Within HSE06+D3(BJ), Sb substituting for S (next to 1 Hf and 2 Zr) in HfZr3S4Se4 (P3) (1 in 12) is found to have a calculated gap between filled and empty levels of 0.440 eV, a net spin moment of the cell of 1 μB and a largest spin moment on one atom of 0.322 μB.

A neutral missing chlorine atom in trigonal CsCrVCl6 (P312) (27-atom cell) was studied in HSE06 hybrid DFT, where its calculated gap between filled and empty levels equals 1.614 eV, its net spin moment of the cell equals 19 μB and its largest spin moment on one atom equals 3.570 μB.

Within HSE06 hybrid DFT, a cadmium dopant on a gallium site in rhombohedral ordered In0.625Ga0.375As (R3) (1 in 6) is found to have a calculated gap between filled and empty levels of 0.000 eV.

Within HSE06 hybrid DFT, Cl substituting for Se in Hg2Zn2SeTe3 (R3m) (1 in 4) is found to have a calculated gap between filled and empty levels of 0.000 eV.

Within HSE06 hybrid DFT, an indium dopant on a titanium site in cubic ordered BaZr0.5Ti0.5O3 (Fm-3m) (1 in 4) is found to have a calculated gap between filled and empty levels of 0.000 eV.

Within HSE06 hybrid DFT, a neutral missing indium atom (site 2 of 3) in orthorhombic In6AlSb7 (Imm2) (28-atom cell) is found to have a calculated gap between filled and empty levels of 0.000 eV.

A neutral missing oxygen atom (site 1 of 4) in orthorhombic NaNpCO5 (Pmn21) (32-atom cell) was studied in r²SCAN0, where its calculated gap between filled and empty levels equals 4.901 eV, its net spin moment of the cell equals 8 μB and its largest spin moment on one atom equals 2.174 μB.

Within r²SCAN+SOC, monoclinic In8MgSe7 (Cm) (middle pair) is found to have a calculated gap between filled and empty levels of 0.000 eV.

Within HSE06 hybrid DFT, a bismuth dopant on a tellurium site in rhombohedral InSbTe2 (R-3m) (7.14% Bi) is found to have a calculated gap between filled and empty levels of 0.000 eV.

A tellurium dopant on an indium site (site 1 of 2) in InVO4-I (12.5% Te) was studied in GW (G0W0 from r²SCAN), where its calculated gap between filled and empty levels equals 2.010 eV.

A neutral native mercury interstitial in tetragonal MgCdHgTe3 (P-4m2) (24-atom cell) was studied in vdW-DF2, where its calculated gap between filled and empty levels equals 0.000 eV.

Within HISS, Si substituting for Al (site 2 of 5) in Ga3Al5N7P (P3m1) (1 in 15) is found to have a calculated gap between filled and empty levels of 0.000 eV and a largest spin moment on one atom of 0.056 μB.

Within HSE06 hybrid DFT, a neutral missing phosphorus atom (site 3 of 3) in triclinic In4Al3P3As4 (P1) (42-atom cell) is found to have a calculated gap between filled and empty levels of 0.000 eV.

Neutral antisite yttrium on the gold sublattice in cubic Ba2YAuO6 (Fm-3m) (40-atom cell) was studied in HSE06 hybrid DFT, where its calculated gap between filled and empty levels equals 0.000 eV.

A neutral missing gallium atom (site 5 of 5) in trigonal InGa5Sb6 (P3m1) (36-atom cell) was studied in HSE06 hybrid DFT, where its calculated gap between filled and empty levels equals 0.000 eV, its net spin moment of the cell equals 1 μB and its largest spin moment on one atom equals 0.171 μB.

Within DSH, a silver dopant on a magnesium site (site 3 of 3) in rhombohedral Mg5ZnO6 (R3) (1 in 20) is found to have a calculated gap between filled and empty levels of 3.887 eV, a net spin moment of the cell of 1 μB and a largest spin moment on one atom of 0.488 μB.

Within DD-RSH-CAM, a chromium dopant on a magnesium site in periclase (MgO) (1 in 27) is found to have a calculated gap between filled and empty levels of 5.779 eV, a net spin moment of the cell of 4 μB and a largest spin moment on one atom of 3.727 μB.

Within LDA+U, a platinum dopant on a zinc site in chalcopyrite ZnSnAs2 (1 in 8) is found to have a calculated gap between filled and empty levels of 0.000 eV.

A neutral Si vacancy (site 7 of 9) in Ge7Si9 (Cm) (48-atom cell) was studied in HSE06 hybrid DFT, where its calculated gap between filled and empty levels equals 0.000 eV.

Within HSE06 hybrid DFT, a neutral P vacancy (site 1 of 6) in In7P6Sb (P1) (28-atom cell) is found to have a calculated gap between filled and empty levels of 0.000 eV.

Ir substituting for Co (3-fold site) in Rb5Co2O4 (P-1) (1 in 8) was studied in HSE06 hybrid DFT, where its calculated gap between filled and empty levels equals 1.949 eV, its net spin moment of the cell equals 18 μB and its largest spin moment on one atom equals 2.558 μB.

A phosphorus dopant on an antimony site in cubic Lu3Au3Sb4 (I-43d) (1 in 16) was studied in GAM, where its calculated gap between filled and empty levels equals 0.145 eV.

Within N12, Cr substituting for Co (site 2 of 2) in Co2B2O5 (P-1) (1 in 8) is found to have a calculated gap between filled and empty levels of 0.000 eV.

Li substituting for Cd in Cd2SnO4 (Pbam) (1 in 8) was studied in r2SCAN meta-GGA, where its calculated gap between filled and empty levels equals 0.000 eV.

Within CAM-B3LYP, a cadmium dopant on a germanium site in quartz-type GeO2 (16.7% Cd) is found to have a calculated gap between filled and empty levels of 4.778 eV, a net spin moment of the cell of 2 μB and a largest spin moment on one atom of 0.562 μB.

cubic TiS2 was studied in HSE06 hybrid DFT, where its calculated gap between filled and empty levels equals 0.016 eV.

Within HSE06+D3(BJ), Be substituting for Se in beta-InSe (P63/mmc) (1 in 16) is found to have a calculated gap between filled and empty levels of 0.000 eV.

An arsenic dopant on a bismuth site (site 2 of 3) in tetragonal ordered Ba0.5Sr0.5MgBi2 (I4mm) (1 in 20) was studied in r²SCAN+rVV10, where its calculated gap between filled and empty levels equals 0.000 eV.

Within DFT (PBEsol), a gallium dopant on a silicon site in tetragonal ordered ZnGe0.5Si0.5As2 (I-42m) (1 in 4) is found to have a calculated gap between filled and empty levels of 0.000 eV.

A tin dopant on a tantalum site in orthorhombic CuTa2O6 (Immm) (1 in 8) was studied in HSE06 hybrid DFT, where its calculated gap between filled and empty levels equals 0.000 eV, its net spin moment of the cell equals 3 μB and its largest spin moment on one atom equals 0.730 μB.

Within HSE06 hybrid DFT, a lead dopant on an indium site in monoclinic InNbO4 (P2/c) (1 in 4) is found to have a calculated gap between filled and empty levels of 0.000 eV.

Within rev-vdW-DF2, a gallium dopant on a tin site (site 1 of 2) in trigonal HfSn2PtSe8 (P3m1) (1 in 6) is found to have a calculated gap between filled and empty levels of 0.000 eV.